Calculated properties

Q: What does DFT-r2SCAN give for BaBeSiO4 (P213)?
A: The volumetric mass density is 4.14 g/cm^3, the signed distance to the hull of all other phases (positive above) is 12 meV/atom and the atomisation energy per atom is 6.30 eV/atom.

Q: What does DFT-PBE give for NaGaSe2 (I-42d, #122)?
A: The volumetric mass density is 3.77 g/cm^3 and the atomisation energy per atom is 3.10 eV/atom.

Task: estimate the DFT-PBE result for Ti5MnFe4Pt2 (P4/mmm).
Answer: volumetric mass density 9.16 g/cm^3, signed distance to the hull of all other phases (positive above) 39 meV/atom, atomisation energy per atom 5.58 eV/atom and D(EF) 0.45 per eV per atom

Task: estimate the DFT-PBE result for HfNiAl (P-62m, #189).
Answer: volumetric mass density 9.28 g/cm^3, signed distance to the hull of all other phases (positive above) -74 meV/atom, atomisation energy per atom 5.51 eV/atom and D(EF) 0.36 per eV per atom

Q: What does DFT-PBE give for LuScPdPt (F-43m)?
A: The volumetric mass density is 11.27 g/cm^3, the signed distance to the hull of all other phases (positive above) is 20 meV/atom, the atomisation energy per atom is 5.46 eV/atom and the D(EF) is 0.59 per eV per atom.

Task: estimate the DFT-r2SCAN result for TiRhGe (Pnma, #62).
Answer: volumetric mass density 8.20 g/cm^3, signed distance to the hull of all other phases (positive above) 13 meV/atom, atomisation energy per atom 5.49 eV/atom and D(EF) 0.79 per eV per atom

Q: What does DFT-r2SCAN give for HfAu (P4/nmm, #129)?
A: The volumetric mass density is 16.17 g/cm^3, the atomisation energy per atom is 5.48 eV/atom and the D(EF) is 0.47 per eV per atom.

Task: estimate the DFT-r2SCAN result for AgTe3 (P2_1/c, #14).
Answer: volumetric mass density 5.68 g/cm^3, signed distance to the hull of all other phases (positive above) 79 meV/atom, atomisation energy per atom 2.38 eV/atom and D(EF) 0.05 per eV per atom

Q: What does r2SCAN+rVV10 give for anti-ThCr2Si2-type La2BiO2?
A: The volumetric mass density is 7.39 g/cm^3, the signed distance to the hull of all other phases (positive above) is -104 meV/atom, the atomisation energy per atom is 6.30 eV/atom and the D(EF) is 0.15 per eV per atom.

Q: What does DFT-PBE give for Ti3Cu (P4/mmm, #123)?
A: The volumetric mass density is 5.41 g/cm^3, the atomisation energy per atom is 4.91 eV/atom and the D(EF) is 0.82 per eV per atom.

Task: estimate the DFT-r2SCAN result for Zn2TcO4 (P4_122, #91).
Answer: volumetric mass density 6.25 g/cm^3, signed distance to the hull of all other phases (positive above) 19 meV/atom and atomisation energy per atom 4.57 eV/atom

Task: estimate the DFT-r2SCAN result for Y7Sc2P (R-3m, #166).
Answer: volumetric mass density 4.06 g/cm^3, signed distance to the hull of all other phases (positive above) 77 meV/atom, atomisation energy per atom 4.33 eV/atom and D(EF) 0.70 per eV per atom